DFT results

Compound & System & Functional & Remark & ²⁷Al isotropic hyperfine coupling constant [MHz] & ²⁷Al anisotropic hyperfine constant b (A∥ = a + 2b) [MHz] \\
\hline
corundum (alumina) & complex formed by Ge replacing Al and N replacing O, charge -1, spin 1/2, about C1 symmetry, nucleus: Al with 6 O at 1.84 to 2.00 Å, 3.42 Å from the atom with the most spin & DFT-HSE06 & this charge is never the stable one; the isotropic part lacks core polarization & 13.2 & 1.21 \\
2H-aluminum nitride & complex formed by B replacing Al and H at an interstitial site, charge 0, spin 1/2, about Cs symmetry, nucleus: Al with 4 N at 1.87 to 1.90 Å, 4.78 Å from the atom with the most spin, mean of 2 alike & DFT-HSE06 & this charge is never the stable one; the isotropic part lacks core polarization & 14.1 & 0.81 \\